{"compound": "Si(111):H (1 H per top Si) + 5.2 HCl/nm²", "system": "recoil ejection of H from the surface, H knocked outward at 0° to the surface normal, starting 2.27 Å below the highest atom, 1 H-Si bond to the substrate, 1.15 nm² supercell at 0 K", "method": "r2SCAN molecular dynamics", "remark": "not checked against measurements", "outward kinetic energy left to the H once it has escaped (estimated after a recoil of 4.203 eV) [eV]": 0.16, "outward kinetic energy left to the H once it has escaped (estimated after a recoil of 4.348 eV) [eV]": 0.36, "outward kinetic energy left to the H once it has escaped (estimated after a recoil of 5.477 eV) [eV]": 1.43}